Calculated properties

An O atom (bonded to 4 In at 2.14 to 2.22 Å) in non-crystalline In-Zn oxide of metal composition In:Zn = 2:1 (pristine, quenched model 1) was studied in r2SCAN with semicore states (remark: such values missed their lab check; a learned potential made the glass), where its ¹⁷O quadrupolar coupling constant C_Q equals 2.51 MHz.

Within HSE06 on r2SCAN+rVV10 geometries, Hf0.5Zr0.5O2 in the monoclinic P21/c structure, Al content 6.25% of cation sites, oxygen-vacancy content 1.56% compensating and 3.12% uncompensated, per oxygen site (stress-free, Hf15Zr15Al2O61 SQS supercell, one configuration) (remark: not checked against measurements) is found to have a calculated E_g (counting any defect levels) of 1.74 eV.

Within r2SCAN+rVV10 on rescaled PBEsol geometries, the (650) surface of Cu (Fm-3m) (unreconstructed, vicinal to (110)) (remark: not checked against measurements) is found to have a work function Φ of 4.46 eV. As measured, Cu (Fm-3m) has a work function of 4.7 eV (photoelectric).

the MoH2 adsorbate on Mo(321) was studied in rev-vdW-DF2 (remark: this method missed its lab check), where its formation energy relative to Mo(s) and H2(g) equals -0.81 eV.

Within RPBE on rescaled rev-vdW-DF2 geometries, Si occupying a single Ir vacancy 0.8 Å below the IrSi(011) surface with Si termination (indices refer to a cell with b < a < c) (remark: the same calculation in rev-vdW-DF2 missed its lab check on pure metals; metastable, as the impurity lies lower away from the site) is found to have a reaction energy ΔE for host + Si(s) → Si-substituted host + Ir(s) of 1.07 eV.

An aluminum interstitial (Al_i) in monoclinic As2Se3 was studied in DD-RSH-CAM (remark: this charge state isn't settled), where its d_min(Al–Se), q = +3 equals 2.50 Å and its d_min(Al–Se), q = +1 equals 2.35 Å.

Within RPBE//rev-vdW-DF2, loss of one H atom from adsorbed CH2C(CH2)NH to the surface, forming CH2C(CH2)N* and H*, on Si-terminated CoSi2(111) (remark: not checked against measurements) is found to have a reaction energy at infinite separation of the adsorbed species of 0.14 eV.

A Zn atom (bonded to 4 O; 3.83 Å from the defect) at an O vacancy holding one H (charge +1; as H on metal; the missing O was bonded to 1 In, 1 Ga and 2 Zn; nearest metals Ga at 1.7 Å, Zn at 2.1 Å, Zn at 2.3 Å, In at 2.8 Å and Ga at 3.5 Å) in amorphous 1:3:2 indium-gallium-zinc oxide was studied in HSE06 on r2SCAN geometries (remark: such values missed their lab check; a learned potential made the glass), where its nuclear quadrupole coupling constant C_Q of ⁶⁷Zn equals 25.7 MHz.

Within DFT-PBEsol, polar Pca2₁ HfO2 containing Gd on 6.25% of cation sites together with compensating O-site vacancies on 1.56% of O sites ((001)-oriented film, ε = +3% (biaxial), one Hf30Gd2O63 special quasirandom structure, monodomain, x1 along the long cell axis, x3 along P referenced to fluorite) (remark: not checked against measurements) is found to have a piezoelectric modulus e33 of -2.65 C m⁻², a piezoelectric modulus e31 of -4.51 C m⁻², a piezoelectric modulus e32 of -2.47 C m⁻², a piezoelectric modulus e15 of -0.88 C m⁻² and a piezoelectric modulus e24 of 0.23 C m⁻².

the SiH3⁺ + Sb(SiH3) + 2e⁻ fragmentation channel of gas-phase Sb(SiH3)2 under electron impact was studied in ωB97M-V//ωB97X-D3(BJ) (remark: not checked against measurements), where its 0 K thermochemical threshold energy equals 10.37 eV.

Within ωB97M-V/C-PCM//B3LYP-D4, aqueous-phase H3PO4 attack cleaving the Zr–N linkage of the Zr(OH)3-NH2 cluster representing an oxidized zirconium nitride surface (with 3 extra explicit water molecules and 1 M etchant, route where the new group first attaches to the metal) (remark: this method missed its lab check; includes the metal's uptake of water; the metal may hold too few waters) is found to have a reactant-complex free energy at 25 °C, referenced to the free reactants of -145.5 kJ mol⁻¹, a Gibbs free energy change at 25 °C from the separated reactants to transition state 1 (Zr-O bond-forming step) of -110.6 kJ mol⁻¹, a Gibbs free energy of the first intermediate (bond intact, new non-water ligand on the metal) relative to the separated reactants at 25 °C of -203.0 kJ mol⁻¹, a ΔG(separated reactants → transition state 2) for forming the Zr–O bond at 25 °C of -145.2 kJ mol⁻¹, a ΔG of the second intermediate vs. separated reactants (bond intact, new ligand other than H2O on the metal, 25 °C) of -196.9 kJ mol⁻¹ and a ΔG(isolated reactants → TS3) at 25 °C with Zr-N bond breaking and H transfer in TS3 of -146.2 kJ mol⁻¹.

ScNiSn (Pnma) (r2SCAN structure, axes b < a < c) was studied in DFT-r2SCAN, where its resistivity–mean free path product for transport along a, constant-λ approximation equals 17.6 ×10⁻¹⁶ Ω m², its resistivity–mean free path product for transport along b, constant-λ approximation equals 13.3 ×10⁻¹⁶ Ω m², its ρλ along the c axis at constant λ equals 27.0 ×10⁻¹⁶ Ω m² and its ρλ (constant λ, from direction-averaged σ) equals 17.7 ×10⁻¹⁶ Ω m².

Within RPBE//PBE0-D3(BJ), the gas-phase reaction CH3NH2 → CH2NH2 + H (remark: not checked against measurements) is found to have a ΔH_rxn at 298 K of 358.3 kJ mol⁻¹.

Within PBE0-D3(BJ)//ωB97X-D3(BJ), the gas-phase DEA reaction WCl2 + e⁻ → WCl + Cl⁻ (remark: not checked against measurements; a ground state's spin is unsure) is found to have a 0 K thermochemical threshold energy of 0.97 eV.

Within PBE0-D3(BJ)/SMD//B3LYP-D4, neutral hydrolysis of the Hf–N bond of Hf(OH)3-NH2 (a model cluster for the oxidized hafnium nitride surface) in water (hydrolysis pathway, in pure water, 3 extra water molecules treated explicitly) (remark: this method missed its lab check; includes the metal's uptake of water; the metal may hold too few waters) is found to have a reactant-complex free energy at 25 °C, referenced to the free reactants of -114.5 kJ mol⁻¹, a ΔG‡ (Hf–N cleavage, 25 °C, vs. separated reactants) of -64.5 kJ mol⁻¹ and a free energy of the product complex with respect to the isolated reactants at 25 °C of -100.5 kJ mol⁻¹.

Within r2SCAN + harmonic transition-state theory, an O vacancy near the interface of amorphous HfO2 on amorphous InGaZnO4 (5.6 Å into the amorphous HfO2 from interface 2, total charge +1, reaction: H in the O vacancy → the vacancy + H on a nearby anion) (remark: one path at one site in one model; may include a change elsewhere in the stack; only H's modes are counted; no tunnelling; not checked against measurements) is found to have a forward H/D kinetic isotope effect at 125 °C of 1.9 and a forward H/D kinetic isotope effect at 400 °C of 1.6.